Calculated properties

r2SCAN+rVV10 run on calcium-doped ZrO2 in the polar Pca2_1 phase, Ca on 3.12% of cation sites with compensating V_O on 1.56% of O sites, (111) epitaxial film, biaxial strain of +3%, alloy modelled by one Zr31CaO63 SQS, spatially uniform switching where the spacer layers turn polar and the polar layers turn into spacers (remark: not checked against measurements) finished: switching barrier = 15.7 meV per formula unit, energy of the reversed state relative to the start, with the dopants left in place = 9.2 meV per formula unit, spontaneous polarization (half the charge switched along c) = 38.9 μC/cm², spontaneous polarization (normal to the film) = 21.8 μC/cm²
ωB97M-V//r2SCAN+rVV10 run on bare monoclinic WO3(001), etch step COF2(g) → COF (on 1 O) + F (on 1 W) (COF2 breaking its C-F bond), 1.08 nm² cell (remark: not checked against measurements) finished: adsorption energy before reaction (negative if bound) = -0.77 eV, reaction energy (from the separated reactants to the product) = -0.13 eV
HSE06 run on rutile SnO2 [P42/mnm, #136], Fe_Sn defect, charge +1, spin 3/2, about D2h symmetry, nucleus: Sn with 6 O at 2.05 to 2.15 Å, 3.72 Å from the atom with the most spin, mean of 4 alike (remark: the ground state is unsure; the isotropic part lacks core polarization) finished: isotropic ¹¹⁹Sn hyperfine coupling a = -31.5 MHz, axial ¹¹⁹Sn hyperfine coupling b (A∥ = a + 2b) = -0.77 MHz
RPBE-D3//r2SCAN+rVV10 run on SiMe3(NMe2) adsorbed on bare monoclinic HfO2(001), associative (non-dissociative) adsorption at 0.95 nm⁻² (remark: not checked against measurements; the surface is metastable, as it has a lower form; a bond of the surface opens) finished: adsorption energy (negative if bound) = -1.41 eV
r2SCAN run on reduced-density amorphous InGaZnO4 (ρ = 4.75 g cm⁻³), In atom (neighbours O at 2.10, 2.12, 2.16, 2.18 and 2.26 Å; nearest metal Zn at 2.88 Å; 2.52 Å from the defect) at an O vacancy (charge +1; the missing O was bonded to 3 In; nearest metals In at 2.1 Å, In at 2.3 Å, In at 2.5 Å, Ga at 3.2 Å and Zn at 3.6 Å) (remark: not checked against measurements; a learned potential made the glass; it may ionize in a larger cell; this method's Ga and In couplings were 30 to 70% too small in two measured radicals; the isotropic part lacks core polarization; this form is never the stable one in HSE06) finished: isotropic ¹¹⁵In hyperfine coupling = 728 MHz, principal ¹¹⁵In hyperfine value (smallest in size) = 720 MHz, principal ¹¹⁵In hyperfine value (middle in size) = 722 MHz, principal ¹¹⁵In hyperfine value (largest in size) = 741 MHz
rev-vdW-DF2 run on reaction AlH2* + CuCl* → AlH2Cl* + Cu* on Cu(111) (remark: this method puts whole depositions too far uphill) finished: reaction energy (each species adsorbed separately) = -0.39 eV
PBEsol run on a 2-atom Bi cluster on Ru(0001), with a quarter layer of O in hcp hollows (2×2), lowest form found, unreacted with the surface (remark: the same calculation in r2SCAN+rVV10 missed its lab check) finished: binding energy per atom against isolated adatoms (positive if bound) = -0.10 eV, energy to detach one atom as an isolated adatom = -0.20 eV, binding energy per atom against free atoms (positive if bound) = 3.96 eV
r2SCAN run on a-InGaO (In:Ga = 1:2), Ga atom (bonded to 4 O; 3.15 Å from the defect) at interstitial H (charge -1; as H on metal; nearest metals Ga at 1.5 Å, In at 3.0 Å, In at 3.0 Å, Ga at 3.1 Å and Ga at 3.2 Å) (remark: such values missed their lab check; a learned potential made the glass; usually not the lowest form at this charge) finished: quadrupole coupling C_Q of ⁷¹Ga = -10.9 MHz, field-gradient asymmetry η = 0.63
r2SCAN+rVV10 run on Si(111) with a single hydrogen atom chemisorbed on each first-layer silicon atom, etch step (*Si)GeHCl2 + HF(g) → *SiH + GeHCl2F(g) (HF breaking the last Ge-Si back bond), A_cell = 1.15 nm² finished: Ge-F distance at the transition state (a bond that the reaction forms) = 2.01 Å, Si-H distance at the transition state (a bond that the reaction forms) = 1.75 Å, F-H distance at the transition state (a bond that the reaction breaks) = 1.26 Å, Ge-Si distance at the transition state (a bond that the reaction breaks) = 2.75 Å, lower bound on the transition state's imaginary frequency = 1060 cm-1
PBEsol run on a 6-atom Au cluster on W(110), lowest form found, unreacted with the surface (remark: the same calculation in r2SCAN+rVV10 missed its lab check; a larger cell may hold a lower, longer shape) finished: binding energy per atom against isolated adatoms (positive if bound) = 0.10 eV, energy to detach one atom as an isolated adatom = 0.19 eV, energy per atom relative to the bulk metal = -0.49 eV, binding energy per atom against free atoms (positive if bound) = 4.22 eV, energy to split into adsorbed clusters of 4 and 2 atoms = 0.32 eV, energy to split into adsorbed clusters of 3 and 3 atoms = 0.29 eV
HSE06 run on P on In's site in free-standing monolayer InSe (remark: such sites, shapes and spins missed their lab check) finished: net spin moment (charge 0) = 0.0 μB, distance from the P atom to its nearest neighbour, Se (charge 0) = 2.29 Å, Bader charge of the P atom (charge 0) = -0.11 e, net spin moment (charge -1) = 1 μB, distance from the P atom to its nearest neighbour, Se (charge -1) = 2.29 Å, Bader charge of the P atom (charge -1) = -0.28 e
PBEsol run on OH-terminated amorphous SiO2 (4.1 OH nm⁻²), band of the Si-O stretch of OH bonded to Si (mixed with the motion of the slab's own bonds; the lower in wavenumber of 2 such; one mode per cell) at the reacting site before the step O-H* + Si2Cl6 → O-Si(SiCl3)Cl2* + HCl (SiCl3 = trichlorosilyl), 1.5 nm² per periodic cell (remark: not checked against measurements; one small patch, and a learned potential made the glass; less sure, as it couples to atoms that were held; rough, from few k-points) finished: infrared intensity (per cell, summed over both in-plane directions) = 77 km/mol
HSE06-D3(BJ)//r2SCAN+rVV10 run on hydroxylated In2O3 (bixbyite) (111), 3.4 bridging OH/nm^2, reaction O-H* + Si2Cl6 → O-Si(SiCl3)Cl2* + HCl (first ligand exchange; SiCl3 = trichlorosilyl), in-plane supercell area 1.78 nm² (remark: not checked against measurements; other bonds change too) finished: reaction energy (from the separated reactants to the separated products) = -1.35 eV
HSE06 run on HfSiO4 [I41/amd], C on Si's site (remark: this charge state isn't settled) finished: distance from the C atom to its nearest neighbour, O (charge -2) = 1.40 Å, displacement of the C atom from the lattice site (charge -2) = 1.23 Å
PBE0-D3(BJ)//ωB97X-D3(BJ) run on gas-phase dissociation MoCp2H → MoCpH + Cp (remark: not checked against measurements; a ground state's spin is unsure) finished: bond dissociation energy at 0 K = 4.90 eV
r2SCAN+rVV10//rev-vdW-DF2 run on an adlayer of acac on Mo(110), 1.12 nm² cell, acac: acetylacetonate (remark: not checked against measurements) finished: mean formation energy per adsorbate (0.9 per nm², against CH4(g), H2O(g) and H2(g)) = 2.62 eV, mean formation energy per adsorbate (1.8 per nm², against CH4(g), H2O(g) and H2(g)) = 2.47 eV, mean formation energy per adsorbate (2.7 per nm², against CH4(g), H2O(g) and H2(g)) = 2.78 eV, mean formation energy per adsorbate (3.6 per nm², against CH4(g), H2O(g) and H2(g)) = 3.27 eV